DFT results

monoclinic MnPS₃ (manganese thiophosphate) in C2/m, No. 12, (001)-plane biaxial strain: -1% by rev-vdW-DF2 -> volume per atom 19.6 Å3/atom
cubic C₃GeW₄ in P4̄3m, No. 215 by DFT (PBEsol) -> calculated density 11.66 g/cm³, average nearest-neighbor distance ⟨dNN⟩ 2.101 Å, length of lattice vector a 4.935 Å, average distance from the W site to its 4 nearest neighbors 2.170 Å
CoFe in Fd-3m by DFT (PBE) (remark: doubtful) -> near-Fermi-level density of states (DOS, window half-width ≈ 0.4 eV) 1.368 states/eV per atom
titania-B, (001)-plane biaxial strain: -3% by DFT (PBEsol) -> energy relative to the unstrained structure 25.56 meV/atom, avg. in-plane stress (+ = tension) -11.18 GPa